DFT results

r2SCAN, with faces that a learned potential relaxed and DFT didn't gives trigonal Sc2CF2 (#164) a formation energy of a 5 nm particle, from slabs that a learned potential relaxed and DFT didn't of -2.628 eV per atom.
r2SCAN, with faces that a learned potential relaxed and DFT didn't predicts that hexagonal strontium gallium carbide SrGaC3 (#191) has a formation energy of a 5 nm particle, from slabs that a learned potential relaxed and DFT didn't of -0.125 eV per atom.